First-principles data

formula	space group	case	functional	remark	result
tetragonal Co3 Fe2 Pt1	P4mm	-	r²SCAN+rVV10	-	magnetic moment per atom 2.01 μ_B/atom
tetragonal Ge4 La1 Sr1	I$\bar{4}$m2	-	PET-MAD-S 1.6 (machine-learned potential)	-	cell volume per atom 24.4 A^3/atom
chalcopyrite ZnSnP2	I-42d	-	PET-OMat-S (machine-learned potential)	without LO-TO splitting	maximum zone-center phonon frequency (no LO-TO splitting) 342 cm^-1
orthorhombic Co2 Pb1 Sn3	Fmm2	at p = 4 GPa	r2SCAN meta-GGA	-	electronic density of states near the Fermi level (within about 0.2 eV) 0.464 states/eV per atom